Calculated properties

[r2SCAN] diamond cubic silicon (Fd-3m, #227), As_Si (remark: may be far off, from a poor partition): arsenic Bader net charge at a total defect charge of +1 = -1.17 e